First-principles data

[r2SCAN] HfOZr₄(11-3) surface [C2/c]: vacuum work function = 3.33 eV
[r2SCAN] Ge₂LaZn(11-2) surface [P2₁/m]: vacuum work function = 3.87 eV
[r2SCAN] L12 ZrAl3 [Pm-3m], (221) surface: vacuum work function = 4.13 eV; vs experimental value: ZrAl3 (phase not stated): work function 3.31 eV (1400 K, approximate)
[r2SCAN] L12 IrMn₃(221) surface: vacuum work function = 4.24 eV
[r2SCAN] CIn₂Th₃(111) surface [P4₁32]: vacuum work function = 3.17 eV
[r2SCAN] CGaNd(11-2) surface [C2/m]: vacuum work function = 3.39 eV
[r2SCAN] CuGe₃Sc₃(10-1) surface [C2/m]: vacuum work function = 3.50 eV
[r2SCAN] ordered TbSe₀.₅S₀.₅(001) surface [I4₁/amd]: vacuum work function = 2.45 eV
[r2SCAN] Ba₂S(111) surface [P4/nmm]: vacuum work function = 2.15 eV
[r2SCAN] Li2SrAl2Ge2 [R-3m], (10-14) surface: vacuum work function = 3.20 eV
[r2SCAN] MoWZr(103) surface [Imma]: vacuum work function = 3.87 eV
[r2SCAN] Zr2Mo2C3 [C2/m], (31-1) surface: vacuum work function = 3.74 eV
[r2SCAN] MnPd7Ge2 [I4/mmm], (101) surface: vacuum work function = 4.54 eV
[PBEsol] LaAu3In4 [P4/mmm], (111) surface: vacuum work function = 4.10 eV
[r2SCAN] Ho2Pt8B [Amm2], (140) surface: vacuum work function = 4.63 eV
[r2SCAN] NOTi₄(10-1) surface [P2/m]: vacuum work function = 3.51 eV